First-principles data

Calculations on In5P3S3 (Pmm2, No. 25) with PET-OMat-S (machine-learned potential) yield a bulk modulus K of 35 GPa.

With r2SCAN, we obtain for a neutral Ge-on-Te antisite defect (site 4 of 4) in Ge7SSe2Te4 (Cm, No. 8) (42 atoms per supercell) a mean outward NN displacement Δr around the defect of -0.227 Å and a largest host-atom relaxation distance of 0.360 Å.

Calculations on the (001) surface plane of CrSbSe (P2_13, No. 198) (slab thickness = 6.3 Å) with r2SCAN (remark: doubtful: the gap is so narrow that the bands may be crossed or inverted) yield a calculated energy band gap of 0.04 eV.

With LDA, we obtain for a slab model of the (100) surface of Hf2Co2In (roughly 7 angstroms thick, using the ordered phase's crystallographic axes, outermost cobalt atoms replaced by iridium) a workfunction of 4.18 eV.

Calculations on V4ZnAlC2 (P-6m2, No. 187) with r2SCAN yield an E_f of -0.53 eV/atom.

With TASK, we obtain for an ultrathin sheet of ordered InSe0.5S0.5 (Pmn2_1, No. 31) (3 ML) a calculated energy band gap of 2.08 eV.

With PBEsol, we obtain for the (001) surface plane of Gd2SCl4 (C2/c, No. 15) (slab thickness = 3.4 Å) a largest on-site spin moment of 6.883 μ_B.

Calculations on a neutral Al vacancy in YTaAl (P4/nmm) (24-atom cell) with r2SCAN yield a mean outward NN displacement Δr around the defect of -0.033 Å and a largest host-atom relaxation distance of 0.106 Å.